First-principles data

AuCuY2Mg3 (space group Amm2, No. 38) / r2SCAN / cell volume per atom 23.2 Å3/atom